First-principles data

compound & symmetry & system & theory & result \\
\hline
Cd₃Sn₃Bi₂AsSb₃ & Cm, #8 & - & DFT (PBEsol) & longitudinal sound speed in the polycrystalline material 2.942 km/s; transverse sound velocity v_t of the polycrystalline aggregate 1.321 km/s; Debye temperature (elastic) 136.8 K \\
TaPdNi₂Ge₂ & P4mm, #99 & - & DFT (PBEsol) & E_f -0.36 eV/atom \\
D019 Fe₃Ga & - & +1.6% biaxial strain in the (10-10) plane, other dimensions held & PET-OMat-S (machine-learned potential) & minimum optical phonon frequency ω_min at the Γ point (imaginary modes negative) 117.8 1/cm \\
MgScGe2 & P4/mmm & - & DFT (PBEsol) & near-Fermi-level density of states (DOS, window half-width ≈ 0.2 eV) 0.467 states/eV per atom; modulus of rigidity (Hill average) 28.90 GPa; modulus of elasticity (Hill average) 77.00 GPa; second-order elastic constant C11 96.71 GPa; second-order elastic constant C12 67.94 GPa; second-order elastic constant C13 53.58 GPa \\